Calculated properties

compound & case & functional & remark & Hirshfeld charge on the reacting Si atom at the transition state [e] \\
\hline
amorphous Si3N4 surface with 4.3 F/nm² and 4.3 NH/nm² & etch step (*N)3SiF + HF(g) + HF(g) → (*N)2SiF2 + *NH + HF(g) (HF breaking the Si-N back bond, with a second HF as the proton's relay), at the Si that starts bonded to F at 1.58, N at 1.73, N at 1.77 and N at 1.80 Å, whose 1.80 Å bond breaks, 1.16 nm² cell & r2SCAN+rVV10 & one patch of a glass that a learned potential made; one site of one small amorphous model; the surface is metastable, as it has a lower form & 0.56 \\